Task: estimate the RPBE result for F at the Cu Σ3 (111)[1-10] symmetric tilt GB (fcc) (one solute atom per 0.66 nm²) (remark: the same calculation in r2SCAN missed its lab check).
Answer: lowest segregation energy, referenced to a substitutional site in bulk Cu (negative values favour segregation) 0.00 eV